Simulation summary

shandite-type In₂Co₃S₂, (101̄1)-oriented surface, terminated by half a plane of CoIn over S by r2SCAN meta-GGA → surface energy 1.12 J m⁻²
tetragonal Cu₃Ag₄F₁₀ in I4/mmm, no. 139, (102)-oriented surface, terminated by CuF₂ over AgF, AgF, CuF₂ and AgF by r2SCAN meta-GGA → surface energy 0.45 J m⁻²
monoclinic Re₃S₄Br in P2₁/c, no. 14, (011)-oriented surface, terminated by Br over S by r2SCAN meta-GGA → surface energy 0.22 J m⁻²
Ba6PtRu2O12Cl2 in P-3m1, (0001) surface, ending in Cl over Ba by r2SCAN meta-GGA → surface energy 0.18 J m⁻²
rhombohedral CaBa₂B₆O₁₂ in R3̄c, no. 167, (101̄4)-oriented surface, terminated by O (out of BaO) over Ba (out of BaO) and B by r2SCAN meta-GGA → surface energy 0.63 J m⁻²
ZrCoP in Pnma, (210) surface, ending in P over Zr by r2SCAN meta-GGA → surface energy 1.94 J m⁻²
orthorhombic ordered Sr₀.₇₅Ca₀.₂₅FeO₃ in Amm2, no. 38, (110)-oriented surface, terminated by 4 O over Sr₃CaFe₄O₄ by r2SCAN meta-GGA → surface energy 0.97 J m⁻²
orthorhombic InCoMn₂ in Imm2, no. 44, (010)-oriented surface, terminated by InCoMn2 over InCoMn2 by r2SCAN meta-GGA → surface energy 1.38 J m⁻²
rhombohedral CdRb₄Br₆ in R3̄c, no. 167, (101̄1)-oriented surface, terminated by half a plane of Cd over Br by r2SCAN+rVV10 → surface energy 0.36 J m⁻²
monoclinic Ir₂Ca₃C in C2/c, no. 15, (111)-oriented surface, terminated by Ca over Ca and Ca by r2SCAN meta-GGA → surface energy 0.83 J m⁻²
orthorhombic CdPt₃ in Cmmm, no. 65, (021)-oriented surface, terminated by CdPt3 over CdPt3 by r2SCAN meta-GGA → surface energy 1.35 J m⁻²
rhombohedral Bi₆TeO₁₂ in R3̄, no. 148, (112̄0)-oriented surface, terminated by Bi over O and O by r2SCAN meta-GGA → surface energy 0.28 J m⁻²
orthorhombic AlBa₃O₄F in Pnma, no. 62, (100)-oriented surface, terminated by O (out of OF) over F (out of OF), 2 Ba, Al, 2 O, Ba, O, O, Ba, 2 O, Al, 2 Ba, OF, OF and 2 Ba by r2SCAN meta-GGA → surface energy 1.03 J m⁻²
cubic Rh₆La₂B in Fm3̄m, no. 225, (100)-oriented surface, terminated by half a plane of La₂Rh₂ over Rh₄B by r2SCAN meta-GGA → surface energy 1.89 J m⁻²
orthorhombic LaAsS₃ in Pna2₁, no. 33, (100)-oriented surface, terminated by S (out of AsS) over As (out of AsS), La, S, S, S, S, La, AsS, AsS and La by r2SCAN meta-GGA → surface energy 0.48 J m⁻²
triclinic C₁₈H₂₀CuN₄O₆ in P1̄, no. 2, (010)-oriented surface, terminated by H over O (out of COH), N, H, C, CH (out of COH), CH, C and C by r2SCAN+rVV10 → surface energy 0.23 J m⁻²
tetragonal Sn₃Ba₄O₁₀ in I4/mmm, no. 139, (105)-oriented surface, terminated by half a plane of Ba₂O over O by r2SCAN meta-GGA → surface energy 1.56 J m⁻²
orthorhombic In₂Ba in Imma, no. 74, (101)-oriented surface, terminated by Ba over 2 In by r2SCAN meta-GGA → surface energy 0.74 J m⁻²
triclinic Na₃ThP₃O₁₁ in P1̄, no. 2, (001)-oriented surface, terminated by half a plane of O over Na by r2SCAN meta-GGA → surface energy 0.44 J m⁻²
pyrite-type PtP₂ in Pa3̄, no. 205, (111)-oriented surface, terminated by 3 P over P by r2SCAN meta-GGA → surface energy 2.19 J m⁻²
orthorhombic AlBi₃O₆ in Cmc2₁, no. 36, (130)-oriented surface, terminated by O over Bi by r2SCAN meta-GGA → surface energy 0.42 J m⁻²
tetragonal Tl₅Te₂Cl in I4/mcm, no. 140, (101)-oriented surface, terminated by half a plane of Tl over Te, Tl, Cl, Tl, Te and 3 Tl by r2SCAN+rVV10 → surface energy 0.32 J m⁻²
orthorhombic AlAuNd in Pnma, no. 62, (100)-oriented surface, terminated by Nd over Al by r2SCAN meta-GGA → surface energy 1.26 J m⁻²
orthorhombic CdRbBr₃ in Pnma, no. 62, (100)-oriented surface, terminated by Br over Rb by r2SCAN+rVV10 → surface energy 0.32 J m⁻²